r²SCAN+rVV10 gives Ba2InSe4 (space group No. 2) a mean Bader atomic volume of barium of 27.6 Å³, a mean Bader atomic volume of indium of 20.1 Å³ and a mean Bader atomic volume of selenium of 36.4 Å³. r²SCAN+U predicts that GeVMoO6 (space group No. 7) has a mean Bader atomic volume of germanium of 6.1 Å³, a mean Bader atomic volume of vanadium of 7.0 Å³, a mean Bader atomic volume of molybdenum of 10.2 Å³ and a mean Bader atomic volume of oxygen of 11.5 Å³. r2SCAN gives KTh2V3O12 (space group No. 15) a mean Bader atomic volume of potassium of 21.0 Å³, a mean Bader atomic volume of thorium of 17.0 Å³, a mean Bader atomic volume of vanadium of 7.5 Å³ and a mean Bader atomic volume of oxygen of 15.5 Å³. r2SCAN gives NbMnFeGe (space group No. 216) a mean Bader atomic volume of niobium of 14.2 Å³, a mean Bader atomic volume of manganese of 12.0 Å³, a mean Bader atomic volume of iron of 12.3 Å³ and a mean Bader atomic volume of germanium of 16.1 Å³. r2SCAN predicts that ScNiB3 (space group No. 63) has a mean Bader atomic volume of scandium of 8.7 Å³, a mean Bader atomic volume of nickel of 10.6 Å³ and a mean Bader atomic volume of boron of 8.8 Å³. r2SCAN gives La6RuPdPt2 (space group No. 146) a mean Bader atomic volume of lanthanum of 29.0 Å³, a mean Bader atomic volume of ruthenium of 31.9 Å³, a mean Bader atomic volume of palladium of 32.4 Å³ and a mean Bader atomic volume of platinum of 34.2 Å³. r2SCAN predicts that Na6Hf2O7 (space group No. 2) has a mean Bader atomic volume of sodium of 8.6 Å³, a mean Bader atomic volume of hafnium of 10.3 Å³ and a mean Bader atomic volume of oxygen of 16.9 Å³. r2SCAN predicts that Ca4IrZn (space group No. 15) has a mean Bader atomic volume of calcium of 18.9 Å³, a mean Bader atomic volume of iridium of 41.5 Å³ and a mean Bader atomic volume of zinc of 56.3 Å³. r2SCAN predicts that BaAu(HF2)F4 (space group No. 2) has a mean Bader atomic volume of barium of 24.1 Å³, a mean Bader atomic volume of gold of 19.0 Å³, a mean Bader atomic volume of hydrogen of 0.8 Å³ and a mean Bader atomic volume of fluorine of 15.1 Å³. r²SCAN+U+rVV10 gives Li2MnGeBr6 (space group R3) a mean Bader atomic volume of lithium of 3.9 Å³, a mean Bader atomic volume of manganese of 12.4 Å³, a mean Bader atomic volume of germanium of 17.6 Å³ and a mean Bader atomic volume of bromine of 35.2 Å³. r2SCAN gives Sc3Pt2Si3 (space group No. 63) a mean Bader atomic volume of scandium of 11.0 Å³, a mean Bader atomic volume of platinum of 25.1 Å³ and a mean Bader atomic volume of silicon of 17.8 Å³. r2SCAN gives Ta3As (space group C2/c) a mean Bader atomic volume of tantalum of 16.6 Å³ and a mean Bader atomic volume of arsenic of 18.7 Å³. r2SCAN gives Ca2ZnWO6 (space group No. 12) a mean Bader atomic volume of calcium of 11.8 Å³, a mean Bader atomic volume of zinc of 8.4 Å³, a mean Bader atomic volume of tungsten of 8.4 Å³ and a mean Bader atomic volume of oxygen of 12.8 Å³. r2SCAN predicts that VAuGa (space group C2/m) has a mean Bader atomic volume of vanadium of 11.6 Å³, a mean Bader atomic volume of gold of 21.3 Å³ and a mean Bader atomic volume of gallium of 14.2 Å³. r2SCAN gives NaLiCu2F8 (space group No. 97) a mean Bader atomic volume of sodium of 7.6 Å³, a mean Bader atomic volume of lithium of 3.6 Å³, a mean Bader atomic volume of copper of 8.7 Å³ and a mean Bader atomic volume of fluorine of 13.3 Å³. r2SCAN predicts that La6NiRu2 (space group No. 12) has a mean Bader atomic volume of lanthanum of 31.8 Å³, a mean Bader atomic volume of nickel of 27.5 Å³ and a mean Bader atomic volume of ruthenium of 32.0 Å³. r2SCAN gives NiGa2S4 (space group No. 5) a mean Bader atomic volume of nickel of 13.0 Å³, a mean Bader atomic volume of gallium of 12.4 Å³ and a mean Bader atomic volume of sulfur of 26.4 Å³. r2SCAN gives K3DySi2O7 (space group P63/mcm) a mean Bader atomic volume of potassium of 19.6 Å³, a mean Bader atomic volume of dysprosium of 13.7 Å³, a mean Bader atomic volume of silicon of 2.8 Å³ and a mean Bader atomic volume of oxygen of 17.0 Å³. r2SCAN gives CsRb2IrF6 (space group No. 59) a mean Bader atomic volume of cesium of 35.8 Å³, a mean Bader atomic volume of rubidium of 25.6 Å³, a mean Bader atomic volume of iridium of 13.7 Å³ and a mean Bader atomic volume of fluorine of 15.5 Å³. r²SCAN+rVV10 predicts that C8H40N4O16P4 (space group No. 14) has a mean Bader atomic volume of carbon of 9.7 Å³, a mean Bader atomic volume of hydrogen of 4.4 Å³, a mean Bader atomic volume of phosphorus of 2.8 Å³, a mean Bader atomic volume of oxygen of 16.8 Å³ and a mean Bader atomic volume of nitrogen of 10.7 Å³. r2SCAN gives Zr2FeIr9 (space group No. 123) a mean Bader atomic volume of zirconium of 10.8 Å³, a mean Bader atomic volume of iron of 9.2 Å³ and a mean Bader atomic volume of iridium of 16.5 Å³. r2SCAN gives ZnBiP14 (space group No. 62) a mean Bader atomic volume of zinc of 15.5 Å³, a mean Bader atomic volume of bismuth of 29.0 Å³ and a mean Bader atomic volume of phosphorus of 21.1 Å³. r2SCAN gives ordered CuSe1.5S0.5 (space group No. 6) a mean Bader atomic volume of copper of 11.9 Å³, a mean Bader atomic volume of selenium of 22.7 Å³ and a mean Bader atomic volume of sulfur of 20.8 Å³. r2SCAN predicts that K3NaBe2F8 (space group P-3m1) has a mean Bader atomic volume of potassium of 18.7 Å³, a mean Bader atomic volume of sodium of 7.4 Å³, a mean Bader atomic volume of beryllium of 1.3 Å³ and a mean Bader atomic volume of fluorine of 15.7 Å³.